{"compound": "Pa3Si5Se2", "space_group": "I4/mmm", "method": "r2SCAN", "formation energy from the elements [eV/atom]": -0.78}